PBEsol+DMFT gives CrCo8 (space group I4/mmm) (+2.4% uniaxial strain along [100]) a maximum PM-phase persistent d-shell moment of 0.510 μ_B, a maximum instantaneous local moment of a d shell of 2.127 μ_B and a m*/m_band of 1.863. PET-OMat-S (machine-learned potential) gives Heusler MnCo2Si (+0.8% biaxial strain in the (001) plane) a strain energy per atom of 1.026 meV atom⁻¹ and a mean biaxial stress (tension positive) of 1.921 GPa.